First-principles data

Q: What does DFT (r2SCAN) give for YPt₆Ga₄ [P6̄m2, No. 187]?
A: The Y 4d electron count per atom (filled states) is 1.9, the band center ε_4d − EF of occupied Y states is -3.04 eV, the Pt 5d electron count per atom (filled states) is 9.0, the band center ε_5d − EF of occupied Pt states is -3.61 eV, the Ga 4s electron count per atom (filled states) is 1.2 and the band center ε_4s − EF of occupied Ga states is -7.48 eV.

Q: What does DFT (r2SCAN) give for CaAg2Al [R-3m]?
A: The mean atoms-in-molecules (AIM) basin volume for Ca is 15.1 Å^3, the mean atoms-in-molecules (AIM) basin volume for Ag is 28.4 Å^3 and the mean atoms-in-molecules (AIM) basin volume for Al is 16.8 Å^3.

Task: estimate the DFT (r2SCAN) result for NiCo₂Te₄ [Fd3̄m, No. 227].
Answer: density of states at the Fermi level with spin-orbit coupling 0.32 per eV per atom

Q: What does r²SCAN+rVV10 give for CuAuAl₂Te₄ [Pmn2₁, No. 31]?
A: The magnitude of the Al quadrupole coupling constant is 1.54 MHz and the highest-frequency Al NQR line is 0.436 MHz.

Q: What does DFT (r2SCAN) give for Mg₃FePt₁₂ [P4/mmm, No. 123]?
A: The ΔEf is -0.5 eV per atom.

Task: estimate the r²SCAN+U result for YCoFeO₅ [P2₁/c, No. 14].
Answer: second-order elastic constant C46 -0.6 GPa

Task: estimate the r²SCAN+U result for Fe₂V₄O₁₃ [P2₁/c, No. 14].
Answer: energy above hull (E_hull) 0.0 meV per atom and theoretical density 3.09 g cm⁻³
Measurements on Fe2V4O13 (phase not stated) find a density of 3.12 g/cm³ (crystalline phase).

Task: estimate the DFT (r2SCAN) result for La2Ni3InGe4 [P-4m2].
Answer: unscreened plasma energy of the conduction electrons 3.97 eV, smallest principal value of unscreened ħω_p 2.37 eV, lowest plasmon frequency 14.79 eV, solar absorptivity of the opaque material 47 %, T_vis of a 10 nm film 26 % and hyperbolic spectral bandwidth Δ(ħω) 0.00 eV

Task: estimate the DFT (r2SCAN) result for Ni₄Rh₇Ir [P1̄, No. 2].
Answer: DOS(EF) 1.21 per eV per atom

Task: estimate the hybrid DFT (HSE06) result for Rb₃Dy₃HfS₈ [R3̄m, No. 166] (remark: 4f levels left out).
Answer: computed energy band gap 2.8 eV

Q: What does DFT (r2SCAN) give for YPtCuSn₂ [I4̄m2, No. 119]?
A: The DOS(EF) is 0.35 per eV per atom.

Task: estimate the DFT (r2SCAN) result for full-Heusler Co₂FeAl.
Answer: Co 3d electron count per atom (filled states) 7.9, band center ε_3d − EF of occupied Co states -2.04 eV, Fe 3d electron count per atom (filled states) 6.6, band center ε_3d − EF of occupied Fe states -3.16 eV, Al 3p electron count per atom (filled states) 2.7 and band center ε_3p − EF of occupied Al states -3.80 eV

Q: What does r²SCAN+rVV10 give for BaLaAgTe₃ [P2₁/m, No. 11]?
A: The energy above hull (E_hull) is 24 meV per atom, the E_coh per atom is 4.39 eV per atom, the theoretical density is 5.96 g cm⁻³ and the formation enthalpy with spin-orbit coupling is -1.531 eV per atom.

Q: What does r²SCAN+rVV10 give for InGeF₃ [Cm, No. 8]?
A: The Bader partial charge averaged over In sites is 0.89 e, the Bader partial charge averaged over Ge sites is 1.49 e and the Bader partial charge averaged over F sites is -0.79 e.

Task: estimate the DFT (r2SCAN) result for Ho₃Cu₃Sb₄ [I4̄3d, No. 220].
Answer: magnitude of the Sb quadrupole coupling constant 218 MHz and highest-frequency Sb NQR line 65.5 MHz

Q: What does DFT (r2SCAN) give for Sr₄MgTi₃O₁₂ [Im3̄m, No. 229]?
A: The ΔEf is -3.1 eV per atom.

Task: estimate the DFT (r2SCAN) result for Ti3AuN [Pm-3m].
Answer: Ti-projected spin moment magnitude from a calculation with spin-orbit coupling 0.28 μB and net spin magnetic moment including spin–orbit interaction 1.28 μB per formula unit

Task: estimate the r²SCAN+U result for Ca₂V(HPO₄)₂(PO₄)·H₂O [C2/c, No. 15].
Answer: ΔEf -2.4 eV per atom

Q: What does DFT (r2SCAN) give for Ag₂AuGaF₆ [C2/m, No. 12]?
A: The computed smallest direct gap is 1.73 eV and the computed energy gap including spin-orbit interaction is 1.62 eV.

Q: What does DFT (r2SCAN) give for CaRh₂In [Fm3̄m, No. 225]?
A: The ε′(633 nm) is 0.16 and the dielectric loss factor ε″ at 633 nm wavelength is 18.

Task: estimate the r²SCAN+rVV10 result for Ru(NH₃)₄(HSO₃)₂ [P2₁/c, No. 14].
Answer: Bader partial charge averaged over Ru sites 0.95 e, Bader partial charge averaged over O sites -1.35 e, Bader partial charge averaged over N sites -1.13 e, Bader partial charge averaged over H sites 0.46 e and Bader partial charge averaged over S sites 2.60 e

Task: estimate the DFT (r2SCAN) result for Sr3Zn7Al2 [R-3m].
Answer: second-order elastic constant C11 79.0 GPa, second-order elastic constant C12 38.3 GPa, second-order elastic constant C13 34.0 GPa, second-order elastic constant C33 95.7 GPa, second-order elastic constant C44 30.6 GPa and second-order elastic constant C14 -2.5 GPa

Q: What does DFT (r2SCAN) give for ordered Pd₃In₀.₅Ga₀.₅ [P4/mmm, No. 123]?
A: The ΔEf is -0.5 eV per atom.

Q: What does DFT (r2SCAN) give for Zr₃CoCu₂ [Cmmm, No. 65]?
A: The interband imaginary permittivity ε″ at 0.5 eV is 50, the interband imaginary permittivity ε″ at 0.75 eV is 44, the interband imaginary permittivity ε″ at 1 eV is 34, the interband imaginary permittivity ε″ at 1.25 eV is 23, the interband imaginary permittivity ε″ at 1.5 eV is 19 and the interband imaginary permittivity ε″ at 2 eV is 14.